At the HSE06 on r2SCAN geometries level, interstitial Ga in amorphous Si₂N₂O (q = +3 e, Fermi level in mid-gap, arithmetic mean over the global-minimum sites of the cells) (remark: not checked against measurements; a learned potential made the glass; the guest binds to a flaw of the glass in some cells) shows a solution energy (against a free Ga atom) of 1.89 eV.

At the optB86b-vdW on r2SCAN geometries level, Cu on B's site in HfB2 [P6/mmm] (remark: not checked against measurements; may not be converged with the cell's size) shows a solution energy (against bulk Cu and bulk B) of 2.51 eV.

At the PBEsol on r2SCAN geometries level, interstitial Mo in titanium disilicide [#70] (remark: not checked against measurements; it pushes an atom of Ti off its site) shows a solution energy (against bulk Mo) of 2.91 eV.

At the r2SCAN+rVV10 level, one He atom in Si₂₇C₁₈O₄₅H₅₄ supercell representing low-k OSG (SiCOH) with 2 terminal methyls per 3 Si (at the minimum-energy site of one simulation cell, centre 2.76 Å from the closest atom of the guest-free glass, closest contact He···H = 2.78 Å) (remark: not checked against measurements; the glass is a bond-switching model) shows a solution energy (from the free gas, negative if bound) of -0.02 eV and a zero-point correction to the solution energy of 0.01 eV.

At the r2SCAN+rVV10 level, one NH3 molecule in CH₂-bridged OSG (SiCOH) with CH₂ at 25% of the bridging sites (modeled as Si₃₂C₁₆O₄₈H₃₂) (at the minimum-energy site of one simulation cell, centre 2.43 Å from the closest atom of the guest-free glass, closest contact H···O = 2.31 Å) (remark: not checked against measurements; the glass is a bond-switching model) shows a solution energy (from the free gas, negative if bound) of -0.48 eV and a zero-point correction to the solution energy of 0.05 eV.

According to r2SCAN on r2SCAN+rVV10 geometries, one Ne atom in amorphous Al2O3 (at one cell's lowest site, centred 2.51 Å from the nearest atom of the undisturbed glass, closest contact Ne to O 2.60 Å) (remark: not checked against measurements; a learned potential made the glass) has a solution energy (from the free gas, negative if bound) of 0.29 eV.

At the r2SCAN meta-GGA level, an excess Ga atom dissolved in methylated organosilicate (SiCOH), one –CH3 per Si (q = +2 e, Fermi level in mid-gap, arithmetic mean over the global-minimum sites of the cells) (remark: not checked against measurements; the glass is a bond-switching model) shows a solution energy (against bulk Ga) of 5.22 eV and a solution energy (against a free Ga atom) of 2.38 eV.

At the PBEsol on r2SCAN geometries level, an extra Na atom in amorphous TaN (relaxed from the largest voids, mean over sites) (remark: not checked against measurements; a learned potential made the glass) shows a solution energy (against bulk Na) of 0.63 eV.

At the PBEsol on rescaled r2SCAN geometries level, C at a vacancy trap on the Sc sublattice of scandium trialuminide [#221] (C coordination: 4 Al + 1 Sc, vacancy E_f included, C ref.: CH₄ with H₂ evolved, Sc ref.: pure element) (remark: not checked against measurements; a site further from the vacancy may bind it more) shows a solution energy (without zero-point energy) of 5.04 eV and a solution energy (with zero-point energy from r2SCAN) of 4.49 eV.

According to r2SCAN+rVV10 on r2SCAN geometries, an excess Mo atom dissolved in methylated organosilicate (SiCOH), one –CH3 per Si (for q = 0, averaged over cells with only the lowest-energy site of each counted) (remark: not checked against measurements; the glass is a bond-switching model) has a solution energy (against bulk Mo) of 4.65 eV and a solution energy (against a free Mo atom) of -1.33 eV.

According to r2SCAN meta-GGA, interstitial F in purple gold [#225] (F absorbed from F₂ gas into its preferred site, coordinated to 2 Al) (remark: not checked against measurements) has a solution energy (without zero-point energy) of -1.99 eV and a solution energy (with zero-point energy) of -1.97 eV.

At the optB86b-vdW on r2SCAN geometries level, Mn on Hf's site in HfN [Fm-3m] (remark: not checked against measurements) shows a solution energy (against bulk Mn and bulk Hf) of 2.85 eV.

At the DD-PBE0 on r2SCAN geometries level, an extra Mg atom in amorphous Al2SiO5 (charge 0, mean over cells' lowest sites) (remark: not checked against measurements; a learned potential made the glass) shows a solution energy (against a free Mg atom) of -1.58 eV.

According to r2SCAN meta-GGA, C trapped at a vacancy in Ir [Fm-3m] (C next to 5 Ir, including the vacancy's formation, C taken from diamond) (remark: not checked against measurements) has a solution energy (without zero-point energy) of 3.27 eV.

At the RPBE on rescaled r2SCAN geometries level, Cl trapped at a vacancy of Sc in ScAl [Pm-3m] (Cl next to 1 Al and 4 Sc, one Al atom moved from its own site to a site of Sc, including the vacancy's formation, Cl taken from HCl with release of H2, removed Sc referred to the pure element) (remark: not checked against measurements) shows a solution energy (without zero-point energy) of 2.15 eV and a solution energy (with zero-point energy from r2SCAN) of 2.15 eV.

According to HSE06 on r2SCAN geometries, interstitial Fe in amorphous SiO₂ (q = -1 e, Fermi level in mid-gap, arithmetic mean over the global-minimum sites of the cells) (remark: not checked against measurements; a learned potential made the glass) has a solution energy (against a free Fe atom) of 1.73 eV.